| formula | symmetry | method | remark | result |
|---|---|---|---|---|
| GaAsO3 | R3m | r²SCAN | elastically unstable | elastic constant C11 236 GPa; elastic constant C12 134 GPa; elastic constant C13 35.7 GPa; elastic constant C33 135 GPa; elastic constant C44 8.8 GPa; elastic constant C14 -24.3 GPa |
| Zr4TiSiSb2 | I4/mcm, tetragonal | r²SCAN | - | elastic constant C11 232 GPa; elastic constant C12 93.1 GPa; elastic constant C13 68.6 GPa; elastic constant C33 220 GPa; elastic constant C44 50.5 GPa; elastic constant C66 91.7 GPa |
| HfTa3Co2 | Fmm2, orthorhombic | r²SCAN | - | elastic constant C11 336 GPa; elastic constant C12 133 GPa; elastic constant C13 140 GPa; elastic constant C22 294 GPa; elastic constant C23 210 GPa; elastic constant C33 297 GPa |
| Na2S4O6·2H2O | C2 | r²SCAN | - | elastic constant C11 30.0 GPa; elastic constant C12 10.3 GPa; elastic constant C13 19.2 GPa; elastic constant C22 37.3 GPa; elastic constant C23 13.4 GPa; elastic constant C33 48.0 GPa |
| SrYAgTe2S | Cmcm, orthorhombic | r2SCAN+rVV10 | - | elastic constant C44 27.4 GPa; elastic constant C55 24.9 GPa; elastic constant C66 35.0 GPa |
| C14H20MnN2O10 | P-1, triclinic | r2SCAN+rVV10 | - | elastic constant C44 7.1 GPa; elastic constant C55 9.1 GPa; elastic constant C66 10.9 GPa; elastic constant C14 0.9 GPa; elastic constant C15 1.9 GPa; elastic constant C16 3.1 GPa |
| BeAl2Se4 | I-4, tetragonal | r²SCAN | - | elastic constant C11 78.6 GPa; elastic constant C12 38.9 GPa; elastic constant C13 36.2 GPa; elastic constant C33 82.2 GPa; elastic constant C44 43.8 GPa; elastic constant C66 47.7 GPa |
| Pd3Te | I-4, tetragonal | r²SCAN | - | elastic constant C11 150 GPa; elastic constant C12 124 GPa; elastic constant C13 128 GPa; elastic constant C33 166 GPa; elastic constant C44 6.9 GPa; elastic constant C66 21.2 GPa |